crystal & system & theory & remark & core-level Zn 2p3/2 binding energy (from the vacuum level of the adsorbate-free surface, calibrated to one measured line) [eV] \\
\hline
fluorinated ZnO(10-10) (wurtzite) with F at 11.9 per nm² & surface Zn atom (bonded to H, 2 F and 2 O; 0.9 Å below the adsorbate-free surface's top heavy atom) beside reacted B2H6 (rearranged), coverage 0.75 per nm² & r2SCAN ΔSCF on r2SCAN+rVV10 geometries & its lab check passed, but had no case like this; the surface is metastable, as it has a lower form; its calibration, in a metal, may not carry over; other products may be lower & 1028.55 \\